With HSE06 on r²SCAN geometries, we obtain for a Zn atom (bonded to 4 O; 2.93 Å from the defect) at interstitial H (charge -1; as H on metal; nearest metals Zn at 1.6 Å, Zn at 1.8 Å, Zn at 2.9 Å, In at 2.9 Å and In at 3.1 Å) in amorphous In-Zn-O with In:Zn = 2:1 (remark: such values missed their lab check; a learned potential made the glass; usually not the lowest form at this charge) a C_Q(⁶⁷Zn) of -10.7 MHz.
With rev-vdW-DF2, we obtain for the band of the twist of NH2 bonded to Hf and Si (mixed with the rock of NH2 bonded to Hf and Si; the lower in wavenumber of 2 such; one mode per cell) at the reacting site before the step N-HfCl2(NH2)* + NH3 → N-HfCl(NH2)2* + HCl (earlier: HfCl4 binds at N-H and loses Cl as HCl, then NH3 replaces the grafted group's Cl with NH2, releasing HCl) on β-Si3N4(0001) with 6.0 NH2 and 6.0 NH per nm² (1.5 nm² cell) (remark: such values missed their lab check in r2SCAN+rVV10) a wave number (harmonic) of 926 cm-1.
With HSE, we obtain for a Ge dangling bond (backed by two Si and one Ge) near the interface of SiO2 on relaxed Si0.25Ge0.75(001) (1.4 Å into the Si0.25Ge0.75 from interface 1, total charge 0, reaction: Ge-H → bare Ge + H in a nearby bond) (remark: one path at one site in one model; this method missed its lab check) a reaction energy of 1.58 eV.
Calculations on a metal with a share of the trapped electrons at an O vacancy (charge 0) in amorphous Ga-Zn-O with Ga:Zn = 1:1 with r²SCAN (remark: such values missed their lab check; a learned potential made the glass; some sites include a lasting rearrangement of the glass) yield a zinc-67 quadrupolar coupling magnitude C_Q averaged across 21 sites where the atom is zinc of 26.2 MHz, a lowest absolute value of C_Q(⁶⁷Zn) across 21 Zn-occupied sites of 15.2 MHz, a maximum magnitude of the ⁶⁷Zn quadrupolar coupling constant C_Q over 21 sites where that atom is Zn of 53.4 MHz, a 1σ variation over 21 Zn sites in the unsigned ⁶⁷Zn NMR quadrupolar coupling C_Q of 10.1 MHz, a magnitude of the ⁶⁷Zn quadrupole coupling constant C_Q (e²qQ/h), mean of 5 sites bonded to 2 O of 40.5 MHz and a magnitude of the ⁶⁷Zn quadrupole coupling constant C_Q (e²qQ/h), mean of 16 sites bonded to 3 O of 21.7 MHz.
Calculations on a Si atom (bonded to 1 H at 1.48 Å, 2 O at 1.62 to 1.64 Å and 1 Si at 2.30 Å; bonded to the added H; at the interface) at interstitial H (charge -1; 1.0 Å into the amorphous SiO2 from the interface) in a stack of SiO2/Si0.5Ge0.5(001) strained to Si with PBEsol ΔSCF on HSE06 geometries (remark: atoms' shifts narrowly missed their lab check; one small model of the interface; the alloy is an ordered stand-in; includes a wider rearrangement of the stack; atoms move off their sites; the frozen core made Si's shifts 12% too large in test molecules) yield a Si 2p core-level shift relative to the same atom in the defect-free structure of -0.68 eV, an initial-state part of the defect-induced Si 2p BE shift (same atom, with vs. without the defect) of -0.62 eV and a core-hole screening contribution to the Si 2p shift with respect to the same atom in the absence of the defect of -0.06 eV.
With transition-state theory on RPBE//r²SCAN+rVV10, we obtain for the reaction H* + H* → H2(g) (recombinative desorption) at two bonded surface atoms (In-H and Sb-H) on InSb (110) surface, otherwise clean (1.80 nm² supercell) (remark: r2SCAN+rVV10 missed its lab check on barriers) a log10(k/s⁻¹) at 300 °C of 4.6, a log10(k/s⁻¹) at 400 °C of 5.8 and a log10(k/s⁻¹) at 500 °C of 6.8.
With r²SCAN, we obtain for interstitial oxygen near the interface between amorphous SiO2 and the underlying amorphous InGaZnO4 (1.2 Å into the amorphous InGaZnO4 from interface 1, bonded to 1 In + 1 O at charge +2, bonded to 2 Ga + 1 In at charge -2) (remark: one site in one model; a metastable level in HSE06; the glass itself may hold the carrier; the defect moves or rebonds away from this site; the same calculation in HSE06 missed its lab check) a (0/-1) charge transition level above the VBM of amorphous InGaZnO4 of 1.25 eV.
Calculations on a C atom (bonded to 3 H and C; one of 3 alike) of intact adsorbed tBuCOOH on pristine molybdenum (110) substrate (adsorption density 0.89 nm⁻²) with r²SCAN ΔSCF on r²SCAN+rVV10 geometries (remark: not checked against measurements) yield a core-level C 1s binding-energy shift (relative to C bonded to 3 H and C in gaseous tBuCOOH, a mean over 3 such atoms, after adding the adsorbate-free surface's work function) of -1.44 eV, an initial-state part of the C 1s shift (relative to C bonded to 3 H and C in gaseous tBuCOOH, a mean over 3 such atoms, after adding the adsorbate-free surface's work function) of 0.74 eV and a final-state (screening) part of the C 1s shift (relative to C bonded to 3 H and C in gaseous tBuCOOH, a mean over 3 such atoms, after adding the adsorbate-free surface's work function) of -2.18 eV.
With HSE06 (partly with r²SCAN force constants) + T-matrix, we obtain for a Sb_{P} center in zinc-blende AlP (F-43m) (neutral charge state) (remark: not checked against measurements) a lowest phonon scattering resonance frequency (sharp or broad) from phase-shift analysis of 2.6 THz.
With r²SCAN, we obtain for the recoil ejection of F from the surface of surface-fluorinated monoclinic ZrO2(-111) (F areal density 18.0 nm⁻²) (primary knock-on atom F, 0.86 Å deeper than the outermost atom, 2 F–Zr bonds to the slab, directed along the normal toward vacuum, 1.33 nm² cell, 0 K) a mean d_F-Zr to the surface prior to the kick of 2.19 angstrom, a net Bader charge of the kicked fluorine atom prior to recoil of -0.72 e and a mean Bader charge ⟨q_Zr⟩ of its bonding partners before the recoil of 2.74 e.
With DD-r²SCAN, we obtain for the B_{C}–S_{C} center in 4H-SiC (P63mc) (charge-state-specific ground-state geometry) (remark: not checked against measurements) a (0/-) acceptor level above the valence band of 3.19 eV, a pressure coefficient of the energy separation from the VBM up to the (0/-1) level of 7 meV/GPa and a pressure coefficient of the (0/-1) transition level relative to the conduction band, as depth below the CBM of -4 meV/GPa.
With r²SCAN, we obtain for a Cr_{Si} center in Ti5Si3 (P63/mcm) (remark: not checked against measurements) a solution energy of Cr relative to bulk Cr and bulk Si of 3.24 eV.
With optB88-vdW//rev-vdW-DF2, we obtain for the reaction Ir(cyclo[CCHCHCHCH])* → Ir* + cyclo[CCHCHCHCH]* on Al/Ir-terminated IrAl(110) precovered with 4.9 AlCl per nm² (supercell area of 1.02 nm²) (remark: this method puts whole depositions too far uphill; the layer rearranges into a higher form than its reference, and a lower one may exist; an adsorbed state may be short-lived) a surface reaction energy ΔE, each adsorbate in its own cell of 0.84 eV.
With r²SCAN+rVV10, we obtain for antipolar orthorhombic (Pbca) HfO2 with N on 3.12% of the anion sites and F on 3.12% of the anion sites (supercell of Hf32O60N2F2, σij = 0 for all components) an effective coordination of Hf atoms of 6.8, a mean bond distance of Hf to its bonded neighbours of 2.136 angstrom, an effective coordination of O atoms of 3.5, a mean bond distance of O to its bonded neighbours of 2.133 angstrom, an effective coordination of F atoms of 2.9 and a mean bond distance of F to its bonded neighbours of 2.238 angstrom.
With harmonic transition-state theory on RPBE//rev-vdW-DF2, we obtain for bond cleavage in Ta(NH2)I5* yielding Ta(NH)I5* + H* on ε-TaN(10-11) terminated by N atoms (remark: only an estimate, as no saddle converged) a log10 of the forward rate constant in s⁻¹ at 200 °C of 9.5, a log10 of the forward rate constant in s⁻¹ at 300 °C of 10.0 and a log10 of the forward rate constant in s⁻¹ at 400 °C of 10.4.
Calculations on the band of the C-C stretch of CH bonded to two C and Ru (mixed with the bend of CH bonded to two C and Ru; the 3rd highest in wavenumber of 3 such; 2 modes per cell) at the reacting site after the step Si-H* + Ru(EtCp)(dmpd) → Si-Ru(EtCp)* + Hdmpd (dmpd = 2,4-dimethylpentadienyl) on H-terminated Si(100)-(2×1) (one H per dimer atom) (1.2 nm² surface cell) with rev-vdW-DF2 (remark: not checked against measurements; the product may have lower forms) yield an IIR per cell (E ⊥ surface) of 1.0 km/mol.
With HSE06 ΔSCF on r²SCAN+rVV10 geometries, we obtain for a Si atom (in Cl3Si; bonded to 3 Cl, and to S of the surface) of reacted SiCl4 (split into Cl3Si (on S and Zn) and Cl (on Zn)) on bare zinc-blende ZnS(110) (adsorption density 0.82 nm⁻²) (remark: its lab check passed, but had no case like this; other products may be lower) a binding energy Eb of the silicon 2p3/2 level with respect to the vacuum level of the surface without adsorbates (calibrated to one measured line) of 108.16 eV.
With HSE06 on r²SCAN geometries, we obtain for an O atom (bonded to 3 Ga; 2.78 Å from the defect) at an O vacancy holding one H (charge -1; as H on metal; the missing O was bonded to 1 In and 2 Ga; nearest metals Ga at 1.7 Å, In at 1.9 Å, Ga at 2.1 Å, Ga at 3.1 Å and Ga at 3.6 Å) in amorphous In-Ga oxide (In:Ga = 1:5) (remark: such values missed their lab check; a learned potential made the glass; metals trap two of the electrons, and in HSE06 such forms are almost never as stable as charge +1) a ¹⁷O quadrupolar coupling constant C_Q of 4.62 MHz.
With GGA-PBEsol, we obtain for an isolated Co adatom on Al(111) with 25% In in the top layer (remark: the same calculation in r2SCAN+rVV10 missed its lab check on metal adatoms; the adatom is metastable, as it's lower once it enters or rearranges the surface; functionals disagree on its spin; the added element's arrangement is assumed) an E_ads (vs. isolated atom, negative = bound) of -4.832 eV.
With r²SCAN ΔSCF, we obtain for a Zn atom (with a share of the trapped electrons; neighbours O at 1.98, 2.04 and 2.23 Å; nearest metal Zn at 2.34 Å; 4.12 Å from the defect) at interstitial H (charge -1; as a hydroxyl; nearest metals Zn at 2.2 Å, Zn at 2.4 Å, Zn at 2.4 Å, Zn at 2.4 Å and Zn at 2.7 Å) in amorphous Ga-Zn-O with Ga:Zn = 1:2 (remark: not checked against measurements; a learned potential made the glass; metals trap two of the electrons, and in HSE06 such forms are almost never as stable as charge +1; includes a lasting rearrangement of the glass; without the cell's charged background, about 0.2 eV higher per unit of positive charge) a Zn 2p core-level binding energy shift relative to the Zn average in the defect-free film of -0.46 eV.
With r²SCAN, we obtain for an O atom (bonded to 1 Ga and 2 Zn at 1.85 to 1.94 Å) in amorphous Ga-Zn oxide (Ga:Zn = 2:1) (defect-free, quenched sample 8) (remark: such values missed their lab check; a learned potential made the glass) a ¹⁷O quadrupolar coupling constant C_Q of 4.93 MHz and a quadrupolar asymmetry of 0.43.
With r²SCAN, we obtain for an O atom (bonded to 4 In; 3.43 Å from the defect) at two interstitial H from a split H2 (charge 0; as one H on metal and a hydroxyl; the metals nearest to either H are In at 1.9 Å, In at 2.4 Å, Ga at 2.4 Å, In at 2.5 Å and In at 2.9 Å) in amorphous In-Ga oxide (In:Ga = 3:1) (remark: not checked against measurements; a learned potential made the glass; with the core hole its sign may differ) an initial-state O 1s core-level shift (CLS) from the mean O binding energy in the defect-free film of 0.15 eV and a ΔEB(O 1s, initial state) with respect to the same site in the defect-free cell of 0.08 eV.
Calculations on the reaction I* + H* → HI(g) (recombinative desorption) at two bonded surface atoms (Ge-I and Sn-H) on otherwise H-saturated Ge(110) (1.36 nm² supercell) with HSE06-D3(BJ)//r²SCAN+rVV10 with a CCSD(T) cluster correction (remark: r2SCAN+rVV10 missed its lab check on barriers) yield an Ea of 1.75 eV, an Ea,rev (from adsorbed products) of 0.18 eV and an Ea,overall incl. desorption (largest energy increase from any state to a later one) of 2.01 eV.
With HSE, we obtain for a gallium vacancy near the interface of SiO2 with the (1-100) surface of GaN (4.3 Å from interface 2 on the GaN side, site with 4 N neighbors) (remark: one site in one model) a total spin moment in charge state -2 of 1 Bohr magnetons, a smallest N-N interatomic distance across the vacant site (charge state -2) of 3.48 angstrom and a largest Hirshfeld atomic magnetic moment, on N, in charge state -2 of 0.75 Bohr magnetons.